Crystal & Space group & Case & Theory & Remark & WF [eV] \\
\hline
Ta$_{2}$Ni$_{3}$Zn (10-10) surface & P6$_{3}$/mmc & d$_{slab}$ = 12.6 Å & HSEsol & - & 4.43 \\
Ti$_{5}$C$_{4}$O (001) surface & Immm & d$_{slab}$ = 15.2 Å & r2SCAN+rVV10 & - & 3.57 \\
NiAu$_{5}$ & - & (100)-oriented film, t$_{film}$ ≈ 13 Å, surface ∥ parent {100}_tet & r²SCAN & - & 5.06 \\
NbCoAl (100) surface & Pnma & d$_{slab}$ = 12.1 Å & r²SCAN & - & 4.26 \\
BaLa$_{2}$Pt (11-20) surface & R-3m & d$_{slab}$ = 8.4 Å & HISS & - & 2.66 \\
InAl$_{2}$C (10-10) surface & P6$_{3}$/mmc & d$_{slab}$ = 8.1 Å & HISS & doubtful: the k-mesh, or the interpolation on it, may be too coarse & 3.80 \\
NbIr & - & (101)-oriented film, around 9 Å in thickness & r²SCAN & - & 4.62 \\
MnAuZn2 & I-4m2 & (100) surface, 6.0 Å film & r²SCAN & - & 4.30 \\
CaNiCN (100) surface & P4/nmm & d$_{slab}$ = 8.6 Å & GGA-PBEsol & - & 2.98 \\
HfSn2S2Se4 & - & As substituting for S in a sheet, 1 in 6 & vdW-DF3-opt1 & doubtful & 6.17 \\
Hf$_{5}$Zr$_{2}$N$_{2}$ (010) surface & C2/m & d$_{slab}$ = 6.6 Å & r²SCAN & - & 3.45 \\
Ca$_{3}$Mg$_{2}$In$_{2}$ & - & (001)-oriented film, ~10 Å thick, indexed on the ordered crystal's axes, outermost Ca replaced by Ba & HSE & - & 1.98 \\
TaNbWMo (110) surface & P4mm & d$_{slab}$ = 11.3 Å & r²SCAN & - & 4.64 \\
HfNb$_{6}$Mo$_{2}$ & - & (001)-oriented film, ~9 Å thick, indexed on the ordered crystal's axes, outermost Nb replaced by V & HSEsol+SOC & - & 3.73 \\
ScHf$_{2}$N$_{3}$ (10-10) surface & P-3m1 & d$_{slab}$ = 8.2 Å & GGA-PBEsol & - & 4.20 \\
Zr$_{2}$TaFe & - & (110)-oriented film, around 9 Å in thickness & HSEsol & doubtful & 3.98 \\
LaHfAu$_{2}$Ga$_{2}$ (11-20) surface & P-6m2 & d$_{slab}$ = 4.4 Å & r2SCAN+SOC & - & 4.17 \\
VSnSe$_{4}$ & - & two-dimensional crystal & rVV10 & - & 5.57 \\
BaCu$_{8}$P$_{4}$ (100) surface & P-1 & d$_{slab}$ = 15.1 Å & HSE & - & 4.81 \\
Sb$_{3}$AsS$_{6}$ & - & neutral arsenic vacancy defect (VAs) in a sheet, calculated in a cell of 40 atoms & r²SCAN & doubtful & 5.32 \\
BaPdInSn$_{2}$ (100) surface & I4mm & d$_{slab}$ = 4.8 Å & HSE & - & 3.59 \\
C1 Fe2 Si1 U1 & No. 63 & (100) facet, slab thickness = 3.7 Å & GGA-PBEsol & - & 4.68 \\
CaAgCuSi2 & I-4m2 & (100) surface, 8.2 Å film & DFT-LDA & - & 4.18 \\
FeRh4Si2 & R-3m & (10-11) surface, 3.5 Å film & r²SCAN & - & 4.44 \\
Hf$_{2}$CoSn (100) surface & P2$_{1}$/m & d$_{slab}$ = 16.3 Å & GGA-PBEsol & - & 4.28 \\
LaRhNiP$_{2}$ (100) surface & P4/nmm & d$_{slab}$ = 12.2 Å & HSE & - & 3.84 \\
W$_{2}$Pt$_{4}$Ni$_{3}$ (001) surface & C2/m & d$_{slab}$ = 15.1 Å & BLYP & - & 4.70 \\
YMnSiN (100) surface & P4/nmm & d$_{slab}$ = 7.2 Å & r²SCAN & - & 3.74 \\
RuRhCoAl & P3m1 & (11-20) surface, 6.8 Å film & GGA-PBEsol & - & 4.46 \\
Co$_{5}$Si (101) surface & P4/mmm & d$_{slab}$ = 7.4 Å & HSE & doubtful & 4.27 \\
SrCa3Zn2 & P4/mmm & (110) surface, 10.5 Å film & r2SCAN+D3(BJ)-ATM & - & 2.85 \\
SrPd$_{4}$Si$_{2}$ (001) surface & P4$_{2}$/mnm & d$_{slab}$ = 9.4 Å & HSE12s & - & 3.59 \\